DFT results

Within PBEsol+SOC, NdCo2B2 [I4/mmm] is found to have a density of states within about 0.2 eV of the Fermi level of 1.520 states/eV per atom, a largest spin moment on one atom of 2.913 μB and a largest orbital moment on one atom, in size of 2.671 μB. La6Sn3O2 [I4/mmm] was studied in DFT-PBEsol, where its elastic constant C33 equals 117.8 GPa, its elastic constant C44 equals 27.34 GPa, its Poisson's ratio (Hill average) equals 0.294, its longitudinal speed of sound in a polycrystal equals 3.982 km/s, its transverse speed of sound in a polycrystal equals 2.150 km/s and its elastic Debye temperature equals 235.0 K. Within vdW-DF3-opt1, a Fe-for-Mo substitution in A15 AlMo3 [Pm-3n, cubic] (8.33% Fe) is found to have a density of states within about 0.4 eV of the Fermi level of 0.575 states/eV per atom. Cd substituting for Al (next to 6 Al, 2 Fe and 4 La) in LaFeAl4 [Pmma] (1 in 16) was studied in optPBE-vdW, where its density of states within about 0.4 eV of the Fermi level equals 0.639 states/eV per atom.